First-principles data

According to r2SCAN ΔSCF on HSE06 geometries, a Si atom (bonded to 4 O at 1.59 to 1.69 Å; 5.5 Å from the defect's centre; 1.2 Å into the amorphous SiO2 from the interface) at interstitial H (charge +1; 0.4 Å into the amorphous SiO2 from the interface) in a stack of HfO2 (monoclinic, (001) orientation) on SiO2 (amorphous) (remark: atoms' shifts narrowly missed their lab check; one small model of the interface; the frozen core made Si's shifts 12% too large in test molecules) has a ΔEB(Si 2p) relative to the same atom in the defect-free system of 0.24 eV.
At the PBEsol ΔSCF on r2SCAN+rVV10 geometries level, a surface Cu atom (bonded to 9 Cu, and to Cl of the adsorbate; level with the adsorbate-free surface's top heavy atom; one of 3 alike) beside reacted ZnCl2 (split into ClZn (on Cu) and Cl (on Cu)) on adsorbate-free Cu(111) (adsorption density 1.14 nm⁻²) (remark: its lab check passed, but had no case like this; other products may be lower) shows a Cu 2p3/2 binding energy (referenced to the Fermi level, calibrated to one measured line) of 932.57 eV and a ΔEB(Cu 2p3/2) relative to the substrate line of -0.24 eV.
According to r2SCAN meta-GGA, an O atom (neighbours Ga at 1.86 Å (which has 4 O), In at 2.13 Å (6 O), In at 2.18 Å (5 O); 3.17 Å from the defect) at an O vacancy (charge +1; the missing O was bonded to 1 In, 2 Ga and 1 Zn; nearest metals Ga at 1.8 Å, Ga at 2.3 Å, In at 2.3 Å, Zn at 2.8 Å and Ga at 3.4 Å) in amorphous oxide with a metal composition of In:Ga:Zn = 2:3:1 (remark: a learned potential made the glass; this form is never the stable one in HSE06) has an integrated s spin density within the atom's PAW sphere of 0.003 electrons and a spin-up minus spin-down p occupancy of the atom's PAW sphere of 0.048 electrons.
According to PBEsol with a finer k-mesh on r2SCAN+rVV10 geometries, the W/o-Hf0.5Zr0.5O2/W stack in short circuit ((001)-oriented Pca2_1 film, (110)-oriented metal) (single-domain ordered alloy film of 8 cation planes, atomically sharp contacts to bcc tungsten strained to match it, P with respect to cubic fluorite, 1/2 additional oxygen per outermost cation at the upper contact, polarized toward the lower contact) (remark: the same calculation in HSE06 missed its lab check) has an electron SBH at the interface on the tail side of the polarization vector of 1.42 eV, an electron SBH at the interface on the head side of the polarization vector of 1.62 eV, a p-type Schottky barrier with polarisation pointing away from the interface of 2.62 eV and a φBp at the interface where P points from the film into the electrode of 2.42 eV.
At the r2SCAN+rVV10//rev-vdW-DF2 level, gaseous Ta2Cl10 in the saturated vapor over solid Ta2Cl10 (molecular crystal, space group C2/m, Z = 3 in the primitive cell) (remark: the same calculation in rev-vdW-DF2 missed its lab check on differences between like compounds; melting and decomposition are ignored) shows a yi at T_sat(1 Torr) of 0.00033.
According to DD-r2SCAN, a vacancy of O next to a vacancy of O in monoclinic HfO2 (space group P21/c) (in its lowest form at each charge) (remark: the pair may not be bound; its two charges lie on unlike sites or axes; not checked against measurements) has a charge-state transition level (+3/+2) referenced to the VBM of 3.96 eV, a linear pressure coefficient of ε(+3/+2) − E_VBM of 0 meV/GPa and a d[EC − ε(+3/+2)]/dP of 8 meV/GPa.
According to ωB97M-V//ωB97X-D3(BJ), the gas-phase dissociative ionization e⁻ + GeCl2(OH)2 → GeCl(OH)2⁺ + Cl + 2 e⁻ (remark: not checked against measurements) has a minimum energy thermochemically required for the reaction at 0 K of 11.95 eV.
According to DFT (PBEsol), V2P (space group Pnma) (geometry optimized at the r²SCAN level, axis convention b < a < c) has an areal ballistic conductance for transport normal to the (111) plane of 0.615 ×10¹⁵ S/m².
According to ωB97M-V/SMD//B3LYP-D4, the wet-etch step in which aqueous HF2⁻ breaks the W-O bond of the WO3 cluster model WO2(OH)-OWO2OH (3 additional explicit water molecules, 1 M etchant, alternative to the lowest pathway found, incoming group binds to the metal first) (remark: this method missed its lab check; the metal has fewer neighbors than in many solids, so may react far more easily than its film; the metal may hold too few waters; ωB97M-V's barriers on metals are below measured ones; forms with a further bridge, which can be much lower, were left out) has an overall free-energy barrier ΔG‡ (25 °C, largest climb from the reactants or any earlier minimum) of 39.5 kJ mol⁻¹.
At the transition-state theory on ωB97M-V//r2SCAN+rVV10 level, the reaction O-[C3H9Si]* + MoO2Cl2 → O-MoOCl2(O[C3H9Si])* at a full inhibitor layer of hexamethyldisilazane (bound by SiMe3(NHSiMe3) + H* → SiC3H9* + SiC3H11N; 2.7 per nm²) on OH-terminated amorphous Al2O3 (7.2 OH nm⁻²) (A = 1.11 nm², P = 10 Pa) (remark: not checked against measurements; one patch of a glass that a learned potential made; the product can fall back, so it assumes a further step that takes 1 s; the slab has a lower form; with estimated vibrations) shows a log₁₀ of the net reaction rate per surface site (s⁻¹) at 250 °C, side reactions ignored of -10.3, a log₁₀ of the net reaction rate per surface site (s⁻¹) at 400 °C, side reactions ignored of -10.7 and a log₁₀ of the net reaction rate per surface site (s⁻¹) at 550 °C, side reactions ignored of -11.2.
According to r2SCAN + Boltzmann transport, MoSi2(112)-Si (C11b), flat clean surface (cleaved so that the top layer lies 0.67 Å above the next layer, (Si), 1×1 cell) (remark: this method missed its lab check on pure metals) has a non-specularity 1 − p of electron scattering (0 if specular) of 0.754, a Δρ·d per surface, thick-film limit, averaged over current directions of 92.57 μΩ cm nm, a (ρ − ρ_bulk)·d per surface of a thick film, current parallel to [11-1] of 165.64 μΩ cm nm, a (ρ − ρ_bulk)·d per surface of a thick film, current parallel to [1-10] of 21.57 μΩ cm nm, an unrelaxed 1 − p, with p the Fuchs specularity parameter (0 for specular reflection) of 0.756 and a resistivity increase due to surface scattering times film thickness, per surface, for thick films with specularity set to zero of 122.77 μΩ cm nm.
At the r2SCAN+rVV10 level, AsH3 adsorbed on silicon (100) surface, 2×1 dimer reconstruction, with one chlorine atom on each dimer atom (supercell area of 1.18 nm²) shows an adsorption-induced change in cell dipole moment, positive with the positive end outward of 0.03 e Å, an adsorption-energy ZPE correction of 0.02 eV and a molar entropy of adsorption (harmonic) at 250 °C and 1 bar of -107 J/(mol K).
At the LAK level, Ti2Cd (space group I4/mmm) (at the r2SCAN equilibrium geometry) shows an areal ballistic conductance for transport normal to the (001) plane of 0.232 ×10¹⁵ S/m², an areal ballistic conductance for transport normal to the (100) plane of 0.365 ×10¹⁵ S/m², an areal ballistic conductance for transport normal to the (110) plane of 0.392 ×10¹⁵ S/m², an areal ballistic conductance for transport normal to the (101) plane of 0.364 ×10¹⁵ S/m² and an areal ballistic conductance for transport normal to the (111) plane of 0.392 ×10¹⁵ S/m².
According to rev-vdW-DF2, gaseous Sn(C5H11)2Cl2 (C5H11 has SMILES [CH2-]CCCC) (from the crystal with space group P212121, 4 formula units per primitive cell, an ordered model of a disordered crystal) has an electric dipole moment of 4.82 D, an average Sn–Cl bond length of 2.375 Å and an average Sn–C bond length of 2.171 Å.
At the r2SCAN+rVV10 level, single Al atom on free-standing monolayer 1H-WSe2 with one Se of the top layer substituted by O (as adsorbed, incident from above) shows a Bader charge on the Al atom of 0.99 e and a r_min(Al–O) of 1.85 Å.
At the TASK on r2SCAN geometries level, the (10-10) IDB* in BeO (space group P6_3mc) (periodic images 30 Å apart) (remark: not checked against measurements; a shift away from the gap comes only from the repetition) shows a calculated band gap reduction of 0.047 eV, a valence band edge shift with respect to the perfect crystal of 0.048 eV and a CBM shift relative to the perfect crystal of 0.001 eV.